We ran SCAN on a 2D sheet of BN (space group P6̄m2) (3 ML) and found that its E_vac − E_CBM is 1.12 eV. In experiments on BN (cubic, F-43m), the electron affinity is -0.3 eV.

We ran PBE0@PBE on the (110) facet of BNbO₄ (space group I4₁/amd) (thickness t = 8.9 Å) and found that its E_vac − E_CBM is 4.12 eV.

We ran rVV10 on a 2D sheet of 1T-HfSe₂ (4 ML) and found that its E_vac − E_CBM is 5.18 eV.

We ran HSE06 on the (112̄0) facet of rubidium palladium carbide Rb₂PdC₂ (space group P3̄m1) (thickness t = 10.9 Å) and found that its E_vac − E_CBM is 1.21 eV.

We ran HSE06@PBE on a 2D sheet of lead tin selenide PbSnSe₂ (remark: doubtful) and found that its E_vac − E_CBM is 2.82 eV.

We ran PBE on the (101̄0) facet of mercury telluride HgTe (space group P3₂21) (thickness t = 11.0 Å) and found that its E_vac − E_CBM is 4.21 eV. Experiment gives HgTe (F-43m) an electron affinity of 5.5 eV.

We ran optB88-vdW on the (112̄0) facet of wurtzite GaP (space group P6₃mc) (thickness t = 3.8 Å) and found that its E_vac − E_CBM is 3.88 eV. Measurements on GaP (F-43m) find an electron affinity of 3.75 eV.

When the (0001) facet of rhombohedral CdSnO₃ (thickness t = 5.0 Å) is calculated with PBE+D3, the E_vac − E_CBM is 4.15 eV.

When the (001) facet of Li₄PH (space group I4₁/a) (thickness t = 12.1 Å) is calculated with WC, the E_vac − E_CBM is 2.05 eV.

When a sheet of WMoTe4 (space group Pmmn) (2 layers) is calculated with LDA, the E_vac − E_CBM is 4.03 eV.

We ran PBE on the (001) facet of indium arsenide InAs (space group Pa3̄) (thickness t = 11.3 Å) and found that its E_vac − E_CBM is 4.41 eV. Experiment gives InAs (phase not stated) an electron affinity of 4.9 eV (vacuum-cleaved surface).

When the (010) facet of Ge₂Sb₂Te₅ (space group Cm) (thickness t = 6.1 Å) is calculated with HSE06, the E_vac − E_CBM is 3.84 eV.